Computed values

ordered In0.5Al0.5Te [#140] by SevenNet-l3i5 (machine-learned potential) => E_f -0.39 eV per atom
GeO2 [C2/m] by HSE => unit-cell parameter a 11.13 Å, length of lattice vector b 15.62 Å, lattice parameter c 9.387 Å, D_calc 2.649 g/cc, average nearest-neighbour interatomic distance 1.728 Å, cell angle beta (conventional cell) 105.3 °; vs lab value: GeO2 (phase not stated): density = 4.25 g/cm³
stannite-type copper zinc tin sulphide by HSE03 => calculated lowest direct bandgap 1.101 eV
MnNi2 [#11] by GGA-PBEsol => average volume per atom 10.8 Å³ per atom
Co3Au3Sn2 [#6], ε_[010] = -1%, uniaxial by GGA-PBEsol => average volume per atom 15.6 Å³ per atom
AgBi3O6 [#10] by HSE => calculated band gap 1.48 eV
Ba3Y4O9 [R3], +2.4% biaxial strain in the (0001) plane, other dimensions held by PET-MAD-S 1.6 (machine-learned potential) (remark: doubtful) => strain energy per atom 14.98 meV atom⁻¹, mean biaxial stress (tension positive) 5.553 GPa
Co2Pt4AuCu [#99] by PET-OMat-S (machine-learned potential) => bulk elastic modulus 185 GPa
K2MnF4 (dipotassium manganese tetrafluoride) [#69] by mBJ => maximum local spin moment 4.621 μ_B; vs lab value: K2MnF4 (K2NiF4 type, I4/mmm): ordered moment = 4.54 μB (single crystal, for Mn, 4.2 K, neutron scattering)
LiFeHfTiO6 [#146] by PBEsol+SOC => maximum local spin moment 3.939 μ_B, largest magnitude of the atomic orbital moment μL 0.016 μ_B
CoNiAl6 [#187] by MACE-MPA-0 (machine-learned potential) => E_f -0.36 eV per atom
Pb2ScBiSn2O9 [#65] by MACE-MPA-0 (machine-learned potential) (remark: without LO-TO splitting) => ω_max(Γ) 735 1/cm